First-principles data

| Compound | Case | Theory | Remark | Result |
|---|---|---|---|---|
| Al2O3-on-Al0.25Ga0.75N heterostructure with (0001) substrate orientation | Al atom (bonded to 3 N at 1.87 to 1.93 Å; 1.9 Å from the defect's centre; 3.5 Å into the Al0.25Ga0.75N from the interface at the Ga face (0001) of Al0.25Ga0.75N) at an N vacancy (charge 0; spin moment 1 μB; 4.0 Å into the Al0.25Ga0.75N from the interface at the Ga face (0001) of Al0.25Ga0.75N) in a stack | PBEsol ΔSCF on HSE06 geometries | atoms' shifts narrowly missed their lab check; one small model of the interface; the glass has partly ordered; the frozen core made Al's shifts 12% off in test molecules | initial-state part of the Al 2p shift (relative to the mean line inside the Al0.25Ga0.75N without the defect) 0.71 eV |
| Al2O3 film on the As-terminated In0.5Ga0.5As(001) substrate | Al atom (bonded to 1 F at 1.74 Å, 4 O at 1.91 to 2.19 Å and 1 As at 2.66 Å; bonded to the added F; 1.2 Å into the amorphous Al2O3 from the interface) at an As dangling bond (backed by one Al, one Ga and one In) with added F (charge -1; spin moment 1 μB; 0.3 Å into the In0.5Ga0.5As from the interface) in a stack | PBEsol ΔSCF on HSE06 geometries | atoms' shifts narrowly missed their lab check; one small model of the interface; the alloy is an ordered stand-in; the passivant doesn't stay bonded at the defect; the defect has rebonded away from its first site; the frozen core made Al's shifts 12% off in test molecules | initial-state part of the Al 2p shift (relative to the same atom without the defect) -0.76 eV; final-state (screening) part of the Al 2p shift (relative to the same atom without the defect) 0.11 eV |